Crystal; Symmetry; Method; Result
La3Pt8Ga intermetallic; R3m; DFT-r2SCAN; "lanthanum 5d density of states at the Fermi energy per eV per lanthanum atom 0.60; lanthanum 4f density of states at the Fermi energy per eV per lanthanum atom 0.082; platinum 5d density of states at the Fermi energy per eV per platinum atom 0.34; gallium 4s density of states at the Fermi energy per eV per gallium atom 0.070; gallium 4p density of states at the Fermi energy per eV per gallium atom 0.80"
TiFe4Al8 intermetallic; I4/mmm; DFT-r2SCAN; electronic DOS at the Fermi energy 0.40 per eV per atom
nickel platinum germanide Ni12Pt2Ge7; P-6; DFT-r2SCAN; "nickel 3d density of states at the Fermi energy per eV per nickel atom 0.38; platinum 5d density of states at the Fermi energy per eV per platinum atom 0.25; germanium 4s density of states at the Fermi energy per eV per germanium atom 0.062; germanium 4p density of states at the Fermi energy per eV per germanium atom 0.20"
MgPt4CuAl2 intermetallic; R-3m; DFT-r2SCAN; "NN Pt–Al separation 2.60 angstrom; NN Pt–Cu separation 2.62 angstrom; NN Mg–Pt separation 2.65 angstrom"
La3Ni2Ge3; Cmcm; DFT-r2SCAN; volume per atom 22.7 Å^3/atom
C5H9Br4FeN2; P21; r2SCAN+rVV10; calculated density 2.58 g/cm³
L21 Pd2HfSn; -; DFT-r2SCAN; "real part ε1 of the complex permittivity for 633 nm light 2.1; absorptive part ε2 of the complex permittivity for 633 nm light 21"
BaCaHfZrO6; F-43m; DFT-HSE06; theoretical Eg 4.99 eV